[r²SCAN] Ho6WN6F6 in R-3, (01-12) surface (remark: perhaps lowered by a distortion): surface energy = 1.01 J/m²
[r²SCAN] intermetallic Sc2MoTc3 in No. 194: logarithmic mean energy of the phonons that couple in r2SCAN = 14.9 meV, London penetration depth without defects in r2SCAN = 59 nm, coherence length without defects = 74 nm, spread of the superconducting gap over the Fermi surface in r2SCAN = 69 %, product of λ and the phonons' mean square energy in r2SCAN = 224 meV²
[PBEsol, with HSE06's band energies] chalcopyrite CuBSe2, carriers: holes: acoustic phonons' share of the holes' resistance, to the nearest 5% = 10 %, holes' density-of-states mass on HSE06's bands = 0.57 mₑ
[r²SCAN] Al1 Hf6 N3 O9 in No. 146: volume = 11.3 Å³ per atom
[rev-vdW-DF2] lead telluride (PbTe) in No. 63: density = 8.17 g/cm³, energy above competing phases = 50 meV/atom; vs experiment: PbTe (altaite, Fm-3m): density 8.2 g/cm³ (specific gravity)
[r²SCAN, quasi-harmonic to first order] Ba1 Mg2 O7 Si2 in No. 62: mean linear thermal expansion at 300 K by r2SCAN = 19.7 10⁻⁶/K, mean Grüneisen parameter at 300 K by r2SCAN = 1.22, thermal pressure coefficient at 300 K by r2SCAN = 2.59 MPa/K, thermal expansion along a at 300 K by r2SCAN = 5.5 10⁻⁶/K, thermal expansion along b at 300 K by r2SCAN = 4.4 10⁻⁶/K, thermal expansion along c at 300 K by r2SCAN = 49.3 10⁻⁶/K
[r²SCAN+rVV10] Ga3 Ge2 Te2 Zn1 in No. 5: formation energy = -0.14 eV per atom
[Boltzmann equation in PET-MAD, on a structure that the potential relaxed and DFT didn't] Al1 Bi1 O8 Sb2 in No. 15, temperature: 300: share of the lattice thermal conductivity that is tunnelling between modes at 300 K by the Boltzmann equation in a learned potential = 5.42 %, share of the heat-carrying phonons' scattering that is by four-phonon collisions at 300 K by the Boltzmann equation in a learned potential = 3.6 %, free path beyond which half of the heat is carried at 300 K by the Boltzmann equation in a learned potential = 26.8 nm, lattice thermal conductivity along a at 300 K by the Boltzmann equation in a learned potential = 5.85 W/(m K), lattice thermal conductivity along b at 300 K by the Boltzmann equation in a learned potential = 6.40 W/(m K), lattice thermal conductivity along c at 300 K by the Boltzmann equation in a learned potential = 8.89 W/(m K)
[derived from AMSET without the carriers' screening of phonons (r²SCAN's bands fitted to HSE06's, with spin-orbit coupling), and from the phonons' Boltzmann equation (r²SCAN)] Cu3 Ga3 Ge4 Hg2 Te16 in No. 81, temperature: 300: peak figure of merit with electrons at 600 K for the lattice scaled from 300 K = 0.92
[r²SCAN+rVV10] As2 Ga1 In2 Li1 Se2 in No. 115: formation energy = -0.70 eV per atom
[r²SCAN+U] potassium copper oxide (K2CuO2) in No. 71: calculated least direct gap = 1.70 eV
[r²SCAN] intermetallic ScCuAl4 in No. 123: energy above competing phases = 25 meV/atom, cohesive energy = 4.10 eV/atom
[r²SCAN+U, with HSE06's ε∞] O6 Si2 W1 in No. 15: static dielectric constant = 7.7
[Boltzmann equation in r²SCAN+rVV10, with Li's mass set to 1] lithium niobium molybdenum sulfide (LiNbMoS4) in No. 10, temperature: 300, mass of: Li, mass: 1.0: share of the lattice thermal conductivity that is tunnelling between modes at 300 K by the Boltzmann equation in r2SCAN, with one element's mass changed = 0.44 %, share of the heat-carrying phonons' scattering that is by four-phonon collisions at 300 K by the Boltzmann equation in r2SCAN, with one element's mass changed = 2.4 %, free path beyond which half of the heat is carried at 300 K by the Boltzmann equation in r2SCAN, with one element's mass changed = 102.7 nm, lattice thermal conductivity along a at 300 K by the Boltzmann equation in r2SCAN, with one element's mass changed = 45.96 W/(m K), lattice thermal conductivity along b at 300 K by the Boltzmann equation in r2SCAN, with one element's mass changed = 49.45 W/(m K), lattice thermal conductivity along c at 300 K by the Boltzmann equation in r2SCAN, with one element's mass changed = 4.07 W/(m K)
[r²SCAN+rVV10] Ag1 Ge1 Mg2 Pd1 Sb1 in No. 11: width of the hyperbolic range of photon energy = 0.00 eV, chroma C* = 4, lightness L* = 74, redness a* = -2, yellowness b* = -3, least plasma energy over polarisations = 3.12 eV
[r²SCAN+U] CuGeO3 in P21/c: formation energy = -1.41 eV per atom
[HSE] thallium mercury sulfide (Tl2HgS2) in No. 2: calculated least direct gap = 1.43 eV
[r²SCAN] cesium hafnium bismuth antimonide (CsHf3Bi4Sb) in No. 156: density = 8.85 g/cm³, energy above competing phases = 51 meV/atom, cohesive energy = 3.84 eV/atom, states at Fermi level = 0.50 per eV per atom
[optB86b-vdW] lead sulfide (Pb8S11) in No. 5: magnetic moment = 0.00 μB per atom
[r²SCAN's bands fitted to HSE06's (with spin-orbit coupling)] Ca1 Sb2 Te4 in No. 166, temperature: 600, bands: hse06, carriers: holes, doping: 19: band gap of the bands used, in HSE06 with spin-orbit coupling = 0.53 eV
[a model fitted to full electron-phonon transport (PBEsol, on bands fitted to HSE06's)] Be2 C3 Si2 in No. 119, carriers: electrons: best power factor with electrons, as a mean over directions, by a model fitted to full matrix elements = 65 μW/(cm K²)
[r²SCAN] Re6RuOs in P-6m2: reflectance at 58.4 nm by TDDFT = 48.2 %, reflectance at 30.4 nm by TDDFT = 0.44 %, depth of absorption at 58.4 nm by TDDFT = 3.8 nm, depth of absorption at 30.4 nm by TDDFT = 32.9 nm
[r²SCAN+rVV10] As4S6 in Fd-3m: shear modulus = 4 GPa, Young's modulus = 10 GPa; vs experiment: As4S6 (amorphous): shear modulus 6.24 GPa (glass, listed for glass transition range); As4S6 (amorphous, glass): Young's modulus 15.8 GPa
[r²SCANh, of the electrons alone, at long wavelengths] Pb3W2O9 in C2: birefringence = 0.083, refractive index = 2.251